Simulation summary

Compound & Symmetry & System & Functional & Remark & Formation energy E$_{f}$ [eV] \\
\hline
Zr3Nb5C4N4 & P1 & neutral C-on-N antisite (site 2 of 4), 32-atom cell, from the pure elements & DFT (r2SCAN) & - & 1.8 \\
CdHg$_{2}$Zn$_{2}$Te$_{5}$ & Cm & neutral mercury vacancy (V$_{\mathrm{Hg}}$) (site 1 of 2), 30-site supercell, all Δμ = 0 relative to the elemental phases & mBEEF & doubtful: it includes the strain energy of another functional's geometry & 1.6 \\
MgCd5Te6 & P2 & neutral Mg interstitial, 24-atom cell, from the pure elements & hybrid DFT (HSE06) & doubtful: it includes the strain energy of another functional's geometry & 2.3 \\
Pd9AgSn2 & P4/mmm & neutral Sn vacancy, 24-atom cell, from the pure elements & DFT (PBEsol) & - & 3.7 \\
AgAuAl2O4 & P-6m2 & neutral Ag vacancy, 32-atom cell, from the pure elements & SevenNet-l3i5+D3(BJ) (machine-learned potential) & - & 0.5 \\
GaAl5P3As3 & Pm & neutral P vacancy (site 2 of 3), 24-atom cell, from the pure elements & DFT (PBEsol) & - & 3.8 \\
Ga$_{6}$AlAsSb$_{6}$ & R3m & neutral antisite aluminum on the antimony sublattice (Al$_{\mathrm{Sb}}$) (site 5 of 6), 42-site supercell, all Δμ = 0 relative to the elemental phases & DFT (PBEsol) & - & 1.6 \\
V$_{12}$Al$_{3}$Ge & Pmmm & neutral vanadium vacancy (Vac$_{\mathrm{V}}$) (site 3 of 5), 32-site supercell, all Δμ = 0 relative to the elemental phases & PET-OMAD-S (machine-learned potential) & - & 2.2 \\
Ca$_{6}$InO$_{8}$ & Fm$\bar{3}$m & neutral oxygen vacancy (V$_{\mathrm{O}}$) (5-fold site), 30-site supercell, all Δμ = 0 relative to the elemental phases & SevenNet-l3i5 (machine-learned potential) & - & 1.1 \\
YFePdSi$_{2}$ & I$\bar{4}$m2 & neutral palladium vacancy (V$_{\mathrm{Pd}}$), 25-site supercell, all Δμ = 0 relative to the elemental phases & MACE-MPA-0 (machine-learned potential) & - & 1.9 \\
Ru5Pt3 & Cmm2 & neutral Ru vacancy (next to 4 Pt and 8 Ru), 32-atom cell, Ru-rich & hybrid DFT (HSE06) & doubtful: it includes the strain energy of another functional's geometry & 1.5 \\
Hf$_{2}$SnS$_{4}$Se$_{2}$ & Cm & neutral hafnium vacancy (V$_{\mathrm{Hf}}$) (site 1 of 2), 27-site supercell, all Δμ = 0 relative to the elemental phases & PET-OMat-S+D3(BJ) (machine-learned potential) & - & 7.4 \\